Simulation summary

The magnesium-silicon pair (Mg_{Zr}–Si_{Zr}) in monoclinic zirconia (ground-state configuration in each charge state) was studied in DD-r²SCAN (remark: not checked against measurements), where its lowest principal elastic dipole moment at charge -2 and EF = Ev (positive sign: defect expands the lattice) equals -10.2 eV, its intermediate principal component of the defect elastic dipole in charge state -2, Fermi energy at the valence-band maximum, positive for a defect that expands the host equals 4.2 eV and its highest elastic dipole principal value for the defect with charge -2, Fermi level at the top of the valence band (expansion positive) equals 9.0 eV.
CH3OH* dissociation into CH3* and OH* on the Co/Si-terminated CoSi2(110) surface was studied in RPBE//rev-vdW-DF2 (remark: not checked against measurements), where its reaction energy for separately adsorbed reactants and products equals -1.16 eV.
Within harmonic transition-state theory on RPBE//rev-vdW-DF2, the reaction AlH3(N(CH3)3)* → AlH3* + N(CH3)3* on Al-terminated γ-TiAl(110) precovered with 19.0 Ti per nm² (1.37 nm² cell) (remark: the surface itself rearranges; the layer rearranges into a lower form than its reference; may be too fast, as any rise to the separated fragments isn't counted) is found to have a log10 of the reaction probability per gas-surface collision at 300 °C of 0.0.
O at an interstitial site in a-Ga2O3 (where it rests as peroxide at charge 0, bond lengths O–Ga 2.14, 2.16 Å on one end and O–Ga 1.84 Å on the other) was studied in DD-PBE0 (remark: a learned potential made the glass; not checked against measurements, and a related check on crystals missed; a single hole may be bound too weakly; one site in one model; a lower form of another sort isn't counted), where its effective Hubbard correlation energy U of the defect equals -1.24 eV.
(V_N + Cl) near the interface of polar-oriented GaN with overlying SiO2 (1.3 Å deep in GaN, interface 1, Ga-face (0001) GaN/SiO2) was studied in HSE06 (remark: one site in one model; this method missed its lab check), where its isotropic HFCC (69Ga) of the atom with the largest spin population, charge state +1 equals 5117.4 MHz.
An iridium-for-aluminum substitution in α-alumina (R-3c) (charge +1, spin 1/2, about C3 symmetry, nucleus: O with 4 Al at 1.81 to 1.98 Å, 3.82 Å from the atom with the most spin, mean of 3 alike) was studied in r²SCAN on HSE06 geometries (remark: in a test radical the isotropic part was over 25% off the all-electron value), where its isotropic part of the ¹⁷O hyperfine tensor equals -1.79 MHz and its anisotropic part b of the ¹⁷O hyperfine interaction (A∥ = a_iso + 2b) equals -0.74 MHz.
Mg_Mo point defect in suspended monolayer 2H-MoSe2 was studied in dielectric-dependent range-separated hybrid r²SCAN (remark: such values missed their lab check), where its (-/2-) charge transition level above the VBM equals 2.23 eV, its (-/2-) charge transition level below the CBM equals 0.20 eV and its Fermi-level position of the -1/-2 charge-state transition, with the vacuum level as zero equals -3.75 eV.
Within HSE06, a gold-for-titanium substitution in rhombohedral barium titanate (atoms exchanged with reservoirs of the pure elements) (remark: a hybrid suits this metal reservoir poorly; not checked against measurements) is found to have an energy of defect formation with the Fermi level at the gap centre of 11.15 eV, an energetically most favorable charge state, Fermi level halfway between VBM and CBM of -1 e, a formation energy at the VBM for charge state +1 of 9.98 eV, a formation energy at the VBM for charge state -1 of 13.23 eV, a formation energy at the VBM for charge state -2 of 15.48 eV and a formation energy at the VBM for charge state -3 of 18.26 eV.
monoclinic P21/c HfO2 co-doped with La (9.38%) and V (9.38%) on the cation sublattice (no applied stress, one SQS realization with cell contents Hf26La3V3O64) was studied in r²SCAN+rVV10 (remark: not checked against measurements; the polar phase is strongly distorted), where its energy relative to the polar orthorhombic Pca2_1 phase equals 13.0 meV per formula unit.
Within HSE06 on r²SCAN geometries, an In atom (bonded to 5 O; 3.41 Å from the defect) at interstitial H (charge +1; as a hydroxyl; nearest metals Ga at 2.4 Å, In at 2.7 Å, Ga at 3.0 Å, Zn at 3.1 Å and Ga at 3.4 Å) in amorphous mixed oxide of indium, gallium and zinc in the atomic proportions 1:4:1 (remark: such values missed their lab check, which had only other elements; a learned potential made the glass) is found to have a nuclear quadrupole interaction constant C_Q(¹¹⁵In) of 139 MHz.
t-PbZr0.5Ti0.5O3(001) (space group P4mm) between Ni-terminated NiAl(001) electrodes in short circuit (16 cation planes thick, ending in (Zr,Ti)O2 below and PbO above, ordered alloy, CsCl-type NiAl strained to fit the film, abrupt single-domain model, polarized away from the top interface, planes counted from the interface that the polarization points away from) was studied in r²SCAN+rVV10 (remark: not checked against measurements), where its average Bader charge of the cations in cation plane 13 equals 1.40 e, its average Bader charge of the cations in cation plane 14 equals 2.47 e, its average Bader charge of the cations in cation plane 15 equals 1.39 e and its average Bader charge of the cations in cation plane 16 equals 2.16 e.
Within r²SCAN+rVV10, a single Ti adatom on the uncovered anatase TiO2(101) surface (remark: this method missed its lab check on barriers; the search for paths was incomplete; the adatom is metastable, as it's lower once it enters or rearranges the surface; it may sink or react before it hops; a saddle lies slightly off the traced path; the program warned about an electronic state) is found to have an activation energy for adatom hopping along the easiest direction of 2.024 eV.
the reactant complex of the gas-phase ligand exchange TaH3F2 + AlH3 → TaH4F + AlH2F (singlet) was studied in PW6B95-D3(BJ)//ωB97X-D3(BJ) (remark: not checked against measurements), where its ΔH_298 with respect to the isolated reactants equals -140.1 kJ mol⁻¹.
An O atom (neighbours Ga at 1.89 Å (which has 4 O), Zn at 1.97 Å (3 O), Zn at 2.06 Å (4 O), Zn at 2.28 Å (5 O); 2.22 Å from the defect) at an O vacancy (charge +2; the missing O was bonded to 4 Zn; nearest metals Zn at 2.1 Å, Zn at 2.4 Å, Zn at 2.6 Å, Zn at 3.0 Å and Ga at 3.2 Å) in a-GaZnO (Ga:Zn = 1:5) (1 eV line broadening, absolute energy scale set by the measured peak of ZnO) was studied in LAK with a full core hole on r²SCAN geometries (remark: such values missed their lab check; a learned potential made the glass; includes a lasting rearrangement of the glass), where its E_onset (O K-edge, σ = 0.25 Mb) equals 532.13 eV, its centre of gravity of the oxygen K-edge X-ray absorption spectrum over 528–548 eV equals 538.30 eV, its position of the 1st of 5 absorption peaks at the O K edge equals 533.4 eV, its photon energy of O K-edge absorption peak 2 of 5 equals 535.0 eV, its E_peak (O K-edge absorption, peak 3 of 5) equals 537.7 eV and its O K-edge NEXAFS peak position (4th of 5) equals 541.4 eV.
A C atom (in C16H36MgN4; bonded to 3 H and C; C-C 1.50 Å; one of 2 alike) of reacted bis(N,N'-diisopropylacetamidinato)magnesium (turned into C16H36MgN4 (with H2 from the slab, on O)) on SiO2(101) (α-cristobalite, single SiOH: 4.9 nm⁻²) (surface coverage 0.61 nm⁻²) was studied in r²SCAN ΔSCF on r²SCAN+rVV10 geometries (remark: not checked against measurements; other products may be lower), where its core-level C 1s binding-energy shift (relative to C bonded to 3 H and C in gaseous Mg(iPr-amd)2, C-C 1.51 Å) equals 1.11 eV, its initial-state part of the C 1s shift (relative to C bonded to 3 H and C in gaseous Mg(iPr-amd)2, C-C 1.51 Å) equals 1.56 eV and its final-state (screening) part of the C 1s shift (relative to C bonded to 3 H and C in gaseous Mg(iPr-amd)2, C-C 1.51 Å) equals -0.45 eV.
A Zn atom (bonded to 4 O; 3.10 Å from the defect) at interstitial H (charge -1; as H on metal; nearest metals Zn at 1.7 Å, Zn at 1.7 Å, Ga at 2.9 Å, Zn at 3.1 Å and Ga at 3.4 Å) in amorphous mixed oxide of indium, gallium and zinc in the atomic proportions 1:3:6 was studied in LAK on r²SCAN geometries (remark: such values missed their lab check; a learned potential made the glass; usually not the lowest form at this charge; the sign means little, as η is near 1), where its C_Q (e²qQ/h) of ⁶⁷Zn equals 14.6 MHz.
Within RPBE + harmonic transition-state theory on rescaled rev-vdW-DF2 geometries and vibrations, N out-diffusion at Si-terminated IrSi(011) (lattice axes b < a < c, N coverage 5.1 nm⁻² (4 atoms per cell), most weakly bound adatom moved from its most stable site up to 2.15 Å deep to its most stable surface site, other adatoms remaining on the surface) (remark: not checked against measurements; the layer reconstructs the surface, and other reconstructions may be lower; a whole plane shifted sideways, so it may depend on the slab's size; metastable, as a structure with another adatom moved lies lower; the saddle leads to a state with another adatom moved) is found to have a log₁₀ k (T = 200 °C, k in s⁻¹) of -1.5, a log₁₀ k (T = 300 °C, k in s⁻¹) of 1.1 and a log₁₀ k (T = 400 °C, k in s⁻¹) of 2.9.
Within RPBE//rev-vdW-DF2, CH3OH* dissociation to CH3* and OH* on the Si termination of ZrSi2(021) (c < a < b setting) (remark: a lower path, on which other bonds change too, may exist) is found to have an energy barrier for the surface reaction from the adsorbed initial state of 1.39 eV and an apparent activation energy relative to the gas-phase reactant of 1.21 eV.
Within r²SCAN + T-matrix and Boltzmann transport, a cobalt-for-zinc substitution in wurtzite zinc oxide (charge state 0, 3 unpaired spins, defect concentration 1e20 cm⁻³, at 300 K in the relaxation time approximation) (remark: this method missed its lab check; leaves out scattering by the defect's spin or reorientation; the change in the bonds probably reaches beyond the atoms calculated) is found to have a phonon frequency f_50 at 50% of the accumulated κph of 2.2 THz and a phonon mean-free-path threshold below which 50% of heat conduction occurs of 110 nm.
Migration of the nitrogen interstitial in TiSi2 (titanium disilicide) (Cmcm) (in the direction of most rapid transport, [001]) was studied in r²SCAN + harmonic transition-state theory (remark: not checked against measurements; an unconverged hop may be higher), where its log10 of the diffusion coefficient in m²/s at 100 °C equals -20.8, its log10 of the diffusion coefficient in m²/s at 400 °C equals -14.1, its log10 of the diffusion coefficient in m²/s at 800 °C equals -11.0, its activation energy for diffusion from the Arrhenius slope at 400 °C equals 1.11 eV and its log10 of the diffusion pre-exponential factor D0 (m²/s) at 400 °C equals -5.8.
An O atom (in C9H21O3Ti; bonded to C and Ti, and to Mo of the surface) of reacted Ti(OiPr)4 (split into C9H21O3Ti (on Mo and O) and C3H7O (on Mo)) on (110) surface of molybdenum with a 2×1 superstructure of oxygen in threefold hollows at half-monolayer coverage (surface coverage 0.55 nm⁻²) was studied in RPBE ΔSCF on r²SCAN+rVV10 geometries (remark: its lab check passed, but had no case like this; other products may be lower), where its EB(O 1s) (EF = 0, calibrated to one experimental line) equals 531.17 eV.
A Ga atom (bonded to 4 O; 2.29 Å from the defect) at interstitial H (charge -1; as a hydroxyl; nearest metals Ga at 2.3 Å, Ga at 2.3 Å, Ga at 2.7 Å, In at 2.8 Å and In at 2.9 Å) in amorphous mixed oxide of indium, gallium and zinc in the atomic proportions 2:3:1 was studied in LAK on r²SCAN geometries (remark: such values missed their lab check; a learned potential made the glass; metals trap two of the electrons, and in HSE06 such forms are almost never as stable as charge +1), where its C_Q (e²qQ/h) of ⁷¹Ga equals 18.2 MHz.
Within r²SCAN+rVV10, the band of the antisymmetric Mo-O stretch of O bonded to Mo and Rh (one mode per cell) at the reacting site before the step MoO2Cl* → MoO2* + Cl* (earlier: MoO2Cl2 dissociates at its bond to Cl) on clean (111) surface of rhodium (lateral cell size 1.0 nm²) (remark: such values missed their lab check in r2SCAN+rVV10) is found to have a harmonic frequency of 793 1/cm.
Within HSE06 on r²SCAN geometries, an O atom (bonded to 4 In; 2.90 Å from the defect) at interstitial H (charge -1; as a hydroxyl; nearest metals Ga at 2.5 Å, Ga at 2.5 Å, In at 2.6 Å, In at 2.7 Å and In at 2.8 Å) in amorphous mixed oxide of indium, gallium and zinc in the atomic proportions 4:1:1 (remark: such values missed their lab check; a learned potential made the glass; the structure isn't a minimum in HSE06; metals trap two of the electrons, and in HSE06 such forms are almost never as stable as charge +1) is found to have a C_Q(¹⁷O) of 1.75 MHz.
A silver interstitial in ordered Ga0.875Al0.125As (F-43m) (ordered alloy, chemical potentials referenced to the elemental phases) was studied in r²SCAN with HSE06 band edges (remark: a lower state may be missing; not checked against measurements), where its energy of defect formation with the Fermi level at the gap centre equals 2.11 eV and its energetically most favorable charge state, Fermi level halfway between VBM and CBM equals 1 e.
Si on Al's site next to Zr on Al's site in wurtzite AlN (P63mc) (charge +1, spin 1/2, about C1 symmetry, nucleus: Al with 4 N at 1.87 to 1.92 Å, 2.99 Å from the atom with the most spin) was studied in r²SCAN on HSE06 geometries (remark: the isotropic part lacks core polarization), where its isotropic hyperfine parameter a for ²⁷Al equals 27.1 MHz and its axial part b of the aluminum-27 hyperfine interaction (A∥ = A_iso + 2b) equals -0.36 MHz.
An O atom (bonded to 2 In and 1 Ga; 2.79 Å from the defect) at an O vacancy holding two H (charge 0; as two H on metals; the missing O was bonded to 1 In and 2 Ga; nearest metals Ga at 2.0 Å, Ga at 2.2 Å, In at 2.3 Å, Ga at 2.8 Å and Ga at 3.5 Å) in a-InGaO (In:Ga = 1:2) was studied in r2SCAN (remark: such values missed their lab check; a learned potential made the glass), where its C_Q(¹⁷O) equals 4.66 MHz and its quadrupolar asymmetry equals 0.89.
A C atom (bonded to 3 H and O; one of 3 alike) of intact adsorbed Si(nPr)(OMe)3 on Ru(0001), with a quarter layer of O in hcp hollows (2×2) (coverage 0.57 per nm²) was studied in r²SCAN on r²SCAN+rVV10 geometries, where its Bader effective charge of carbon in the ground state equals 0.39 e, its q_Bader(C) with the core hole (hole charge included) equals -0.66 e, its ΔN_Bader of the adsorbate (core-hole state minus ground state, overestimates charge transfer) equals 0.33 and its range (max − min) of C 1s shifts over like atoms in the initial-state approximation equals 0.41 eV.
A Zn atom (bonded to 4 O; 3.43 Å from the defect) at an O vacancy (charge 0; the missing O was bonded to 3 Ga; nearest metals Ga at 1.3 Å, Ga at 1.8 Å, Ga at 2.9 Å, Zn at 3.4 Å and Ga at 3.5 Å) in a-GaZnO (Ga:Zn = 2:1) was studied in LAK on r²SCAN geometries (remark: such values missed their lab check; a learned potential made the glass; includes a lasting rearrangement of the glass), where its C_Q (e²qQ/h) of ⁶⁷Zn equals 28.3 MHz.
Within HSE06 (partly with r²SCAN force constants) + T-matrix and Boltzmann transport, interstitial Pt in 3C-SiC (F-43m) (charge +2, no free-carrier scattering, 1e20 defects/cm³) (remark: the same calculation in r2SCAN missed its lab check on dopants that give free carriers; the defect's scattering is probably a little low; from a small supercell, whose images affect the defect strongly) is found to have an average phonon-defect scattering rate at 2 THz due to force-constant changes only of 0.29 ns⁻¹, an average phonon-defect scattering rate at 3 THz due to force-constant changes only of 1.7 ns⁻¹, an average phonon-defect scattering rate at 4 THz due to force-constant changes only of 7.0 ns⁻¹, an average phonon-defect scattering rate at 6 THz due to force-constant changes only of 72 ns⁻¹, an average phonon-defect scattering rate at 8 THz due to force-constant changes only of 190 ns⁻¹ and an average phonon-defect scattering rate at 12 THz due to force-constant changes only of 140 ns⁻¹.
a single quintuple layer of In2SSe2 in the α-In2Se3 type with S-In-Se-In-Se atomic sheets from the bottom (reversed polarity (4-fold metal at top), cell clamped to the polar one (4-fold metal at bottom)) was studied in HSE06 on r²SCAN+rVV10 geometries (remark: not checked against measurements), where its calculated electronic band gap equals 1.8 eV.
Within PBEsol on r²SCAN geometries, bismuth diffusion via vacancies in Pd2Si (palladium silicide) (P-62m) (occupying the Pd lattice site, associated with a missing Pd atom) (remark: not checked against measurements; the host rearranges differently round the pair and the lone vacancy) is found to have a solute–vacancy binding energy (positive = attractive) of 0.54 eV.